compound	symmetry	case	theory	calculated energy gap between occupied and unoccupied states [eV]
RhCo3Sb12	R-3	Pb substituting for Sb (next to 1 Co, 1 Rh and 2 Sb), 1 in 24	r²SCAN+rVV10	0.000